Computed values

compound	space group	case	functional	remark	result
zinc-blende Ge$_{0.5}$Si$_{0.5}$	-	La$_{\mathrm{Ge}}$ center, ordered model, q = -1, La relaxed off-site, interstitial–vacancy-like geometry	HSE06	from a small supercell, whose images affect the defect strongly; rough, as an atom is too loosely held to be harmonic	minimum principal value of the onsite force-constant tensor Φ$_{ii}$ of the lanthanum atom 4.7 eV/Å²; intermediate principal value of the onsite force-constant tensor Φ$_{ii}$ of the lanthanum atom 5.6 eV/Å²; on-site IFC of La (stiffest axis) 13.3 eV/Å²
monoclinic gallium sesquioxide	-	La$_{\mathrm{Ga}}$ center, neutral defect on the octahedrally coordinated Ga site	PBEsol	-	minimum principal value of the onsite force-constant tensor Φ$_{ii}$ of the lanthanum atom 13.4 eV/Å²; intermediate principal value of the onsite force-constant tensor Φ$_{ii}$ of the lanthanum atom 17.5 eV/Å²; on-site IFC of La (stiffest axis) 22.3 eV/Å²
wurtzite GaN	P63mc	La on Ga's site, neutral	HSE06	from a small supercell, whose images affect the defect strongly	minimum principal value of the onsite force-constant tensor Φ$_{ii}$ of the lanthanum atom 17.3 eV/Å²; intermediate principal value of the onsite force-constant tensor Φ$_{ii}$ of the lanthanum atom 18.4 eV/Å²; on-site IFC of La (stiffest axis) 18.4 eV/Å²
B1 magnesium monoxide	-	La$_{\mathrm{Mg}}$ center, net charge +1 e	r2SCAN	-	on-site IFC of La (isotropic) 23.3 eV/Å²